Computed values

We ran PBEsol, with HSE06's band energies on MoS2 [P63/mmc] and found that its hole weighted mobility μw (mobility × DOS mass^(3/2)) is 330 cm² V⁻¹ s⁻¹ and its in-plane hole mobility (basal plane) is 830 cm² V⁻¹ s⁻¹.